DFT results

We ran RPBE on rescaled PBEsol geometries on the silicon impurity atom on the (0001) facet of Ru (P6₃/mmc) (A step (close-packed, square microfacet) of the unreconstructed stepped (011̄9) surface, 10.5 Å mean terrace width, A/B steps alternating, 1 Si every 8.1 Å along the step) (remark: not checked against measurements) and found that its binding energy to the step (from its best terrace site to its best step site, positive if it gathers at steps) is 0.35 eV, its change in the step energy per length (on moving the Si from the terrace to the step) is -42 meV/Å, its log10 of the ratio of its best step site's occupancy to its best terrace site's (dilute Boltzmann estimate at 25 °C) is 5.9, its log10 of the ratio of its best step site's occupancy to its best terrace site's (dilute Boltzmann estimate at 200 °C) is 3.7 and its log10 of the ratio of its best step site's occupancy to its best terrace site's (dilute Boltzmann estimate at 400 °C) is 2.6.
We ran r²SCAN+rVV10 on rescaled PBEsol geometries on the gold impurity atom on the (111) facet of Ni (Fm3̄m) (non-reconstructed (557) vicinal, terraces 12.0 Å across bounded by close-packed type-A steps (square-faceted risers), Au line density 1 per 7.3 Å of step) (remark: not checked against measurements) and found that its binding energy to the step (from its best terrace site to its best step site, positive if it gathers at steps) is 0.28 eV, its change in the step energy per length (on moving the Au from the terrace to the step) is -37 meV/Å, its log10 of the ratio of its best step site's occupancy to its best terrace site's (dilute Boltzmann estimate at 25 °C) is 4.7, its log10 of the ratio of its best step site's occupancy to its best terrace site's (dilute Boltzmann estimate at 200 °C) is 2.9 and its log10 of the ratio of its best step site's occupancy to its best terrace site's (dilute Boltzmann estimate at 400 °C) is 2.1.
We ran r²SCAN+rVV10 on rescaled PBEsol geometries on adsorbed atomic F on the (100) surface of Cu (Fm-3m) (unreconstructed, with the step along [011], on the vicinal (9 -1 1) surface with terraces 11.4 Å wide, one F per 7.6 Å of step) (remark: not checked against measurements) and found that its binding energy to the step (from its best terrace site to its best step site, positive if it gathers at steps) is 0.25 eV, its change in the step energy per length (on moving the F from the terrace to the step) is -33 meV/Å, its log10 of the ratio of its best step site's occupancy to its best terrace site's (dilute Boltzmann estimate at 25 °C) is 4.2, its log10 of the ratio of its best step site's occupancy to its best terrace site's (dilute Boltzmann estimate at 200 °C) is 2.6 and its log10 of the ratio of its best step site's occupancy to its best terrace site's (dilute Boltzmann estimate at 400 °C) is 1.9.
We ran r²SCAN+rVV10 on rescaled PBEsol geometries on O atom adsorption on the (111) surface of Rh (Fm3̄m) (oxygen coverage of one atom per 8.0 Å of step, on unreconstructed vicinal (332) with terraces of width 12.3 Å and close-packed B steps exposing triangular microfacets) (remark: not checked against measurements; run without spin, though the metal is nearly magnetic) and found that its binding energy to the step (from its best terrace site to its best step site, positive if it gathers at steps) is 0.15 eV, its change in the step energy per length (on moving the O from the terrace to the step) is -18 meV/Å, its log10 of the ratio of its best step site's occupancy to its best terrace site's (dilute Boltzmann estimate at 25 °C) is 2.5, its log10 of the ratio of its best step site's occupancy to its best terrace site's (dilute Boltzmann estimate at 200 °C) is 1.6 and its log10 of the ratio of its best step site's occupancy to its best terrace site's (dilute Boltzmann estimate at 400 °C) is 1.1.
We ran GGA-PBEsol on adsorbed atomic F on the (110) surface of Mo (Im-3m) (unreconstructed, with the step along [1-11], on the vicinal (5 4 -1) surface with terraces 11.5 Å wide, one F per 8.1 Å of step) (remark: not checked against measurements) and found that its binding energy to the step (from its best terrace site to its best step site, positive if it gathers at steps) is 0.66 eV, its change in the step energy per length (on moving the F from the terrace to the step) is -81 meV/Å, its log10 of the ratio of its best step site's occupancy to its best terrace site's (dilute Boltzmann estimate at 25 °C) is 11.1, its log10 of the ratio of its best step site's occupancy to its best terrace site's (dilute Boltzmann estimate at 200 °C) is 7.0 and its log10 of the ratio of its best step site's occupancy to its best terrace site's (dilute Boltzmann estimate at 400 °C) is 4.9.
We ran r²SCAN+rVV10 on rescaled PBEsol geometries on Cl atom adsorption on the (111) surface of Ag (Fm3̄m) (non-reconstructed (557) vicinal, terraces 14.1 Å across bounded by close-packed type-A steps (square-faceted risers), Cl line density 1 per 8.6 Å of step) (remark: not checked against measurements) and found that its binding energy to the step (from its best terrace site to its best step site, positive if it gathers at steps) is 0.14 eV, its change in the step energy per length (on moving the Cl from the terrace to the step) is -16 meV/Å, its log10 of the ratio of its best step site's occupancy to its best terrace site's (dilute Boltzmann estimate at 25 °C) is 2.4, its log10 of the ratio of its best step site's occupancy to its best terrace site's (dilute Boltzmann estimate at 200 °C) is 1.5 and its log10 of the ratio of its best step site's occupancy to its best terrace site's (dilute Boltzmann estimate at 400 °C) is 1.0.